Calculated properties

1. reaction RuO(dmpd)* → Ru(dmpd)* + O* on Ru(10-11), dmpd: 2,4-dimethylpentadienyl: RPBE//rev-vdW-DF2 forward barrier Ea,fwd, referenced to the adsorbed reactant 0.30 eV
2. H₂O* → OH* + H* step on the Ni-terminated δ-Ni₂Si(100) slab (axes b < a < c): r²SCAN+rVV10//rev-vdW-DF2 (remark: the same calculation in rev-vdW-DF2 missed its lab check) forward barrier Ea,fwd, referenced to the adsorbed reactant 1.14 eV, TS energy vs. gas-phase reactant 0.33 eV
3. reaction Mo(cyclo[CCHCHCHCHCH])* → Mo* + cyclo[CCHCHCHCHCH]* on Mo(321) precovered with 7.2 C per nm², 1.11 nm² cell: optB88-vdW//rev-vdW-DF2 (remark: the same calculation in rev-vdW-DF2 missed its lab check on clean surfaces' barriers; the surface itself rearranges; the layer rearranges into a higher form than its reference, and a lower one may exist; the barrier may be far too high, as the path may not begin at the reactant's lowest pose) forward barrier Ea,fwd, referenced to the adsorbed reactant 1.30 eV, reverse barrier height, Eb,rev, from products at infinite separation on the surface 1.47 eV
4. the reaction Al(Me-amd)Cl* → AlCl* + Me-amd* on Al/Rh-terminated RhAl(110), Me-amd: N,N'-dimethylacetamidinate: r²SCAN+rVV10//rev-vdW-DF2 (remark: the same calculation in rev-vdW-DF2 missed its lab check) forward barrier Ea,fwd, referenced to the adsorbed reactant 0.31 eV
5. elementary step CHCHO* + * → C₂H₂* + O* on W(110): rev-vdW-DF2 (remark: this method missed its lab check) forward barrier Ea,fwd, referenced to the adsorbed reactant 0.20 eV
6. the reaction Ta(CH3)Cl2* → Ta(CH3)Cl* + Cl* on Si-terminated TaSi2(10-12): optB88-vdW//rev-vdW-DF2 (remark: the same calculation in rev-vdW-DF2 missed its lab check; the surface itself rearranges) forward barrier Ea,fwd, referenced to the adsorbed reactant 0.48 eV
7. elementary step AlH₂F* + * → AlHF* + H* on Rh(111): rev-vdW-DF2 (remark: this method missed its lab check; a bond is so stretched that an adsorbate may be little more than its pieces) forward barrier Ea,fwd, referenced to the adsorbed reactant 0.03 eV
8. SiCl₂SiCl₃* → SiCl₃* + SiCl₂* step on the Si-terminated ZrSi₂(021) slab (bulk axes ordered c < a < b): optB88-vdW//rev-vdW-DF2 (remark: the same calculation in rev-vdW-DF2 missed its lab check) forward barrier Ea,fwd, referenced to the adsorbed reactant 0.81 eV
9. formation of surface-bound AlCl₂ and acac fragments from Al(acac)Cl₂ adsorbed on the Al/Ir-terminated (110) facet of IrAl, acac: acetylacetonate: rev-vdW-DF2 (remark: this method missed its lab check) forward barrier Ea,fwd, referenced to the adsorbed reactant 0.97 eV, TS energy vs. gas-phase reactant -0.84 eV
10. the reaction Al(CH3CH(CH2)CH3)I2* → Al(CH3CH(CH2)CH3)I* + I* on Al-terminated Al3Ta(110): r²SCAN+rVV10//rev-vdW-DF2 (remark: the same calculation in rev-vdW-DF2 missed its lab check) forward barrier Ea,fwd, referenced to the adsorbed reactant 0.33 eV, TS energy vs. gas-phase reactant -2.09 eV
11. dissociation of adsorbed SiCl₂N(CH₃)₂ into SiClN(CH₃)₂* and Cl* on Si-terminated t-MoSi₂(112) (tetragonal): r²SCAN+rVV10//rev-vdW-DF2 (remark: the same calculation in rev-vdW-DF2 missed its lab check) forward barrier Ea,fwd, referenced to the adsorbed reactant 0.27 eV
12. splitting of chemisorbed SiHI₃ into adsorbed SiI₃ and a hydrogen adatom on Si-terminated Mo₃Si(110): r²SCAN+rVV10//rev-vdW-DF2 (remark: the same calculation in rev-vdW-DF2 missed its lab check; it probably has a faster way to split; only an estimate, as no saddle converged) forward barrier Ea,fwd, referenced to the adsorbed reactant 1.09 eV, TS energy vs. gas-phase reactant -1.13 eV
13. H loss from SiHCl₂* to give SiCl₂* and H* on the Si-terminated (210) facet of TiSi (axis convention b < c < a): RPBE//rev-vdW-DF2 forward barrier Ea,fwd, referenced to the adsorbed reactant 0.36 eV
14. splitting of chemisorbed SiHI into adsorbed SiI and a hydrogen adatom on Si-terminated NbSi₂(101̄2): r²SCAN+rVV10//rev-vdW-DF2 (remark: the same calculation in rev-vdW-DF2 missed its lab check) forward barrier Ea,fwd, referenced to the adsorbed reactant 0.03 eV
15. MoO₂Cl₂* → MoO₂Cl* + Cl* on the Mo/N-terminated β-Mo₂N(001) surface: optB88-vdW//rev-vdW-DF2 (remark: the same calculation in rev-vdW-DF2 missed its lab check; it probably has a faster way to split) forward barrier Ea,fwd, referenced to the adsorbed reactant 0.35 eV, TS energy vs. gas-phase reactant -5.11 eV
16. the reaction SiH* → H* + Si* on Si-terminated HfSi(210) (axes b < c < a): r²SCAN+rVV10//rev-vdW-DF2 (remark: the same calculation in rev-vdW-DF2 missed its lab check) forward barrier Ea,fwd, referenced to the adsorbed reactant 0.29 eV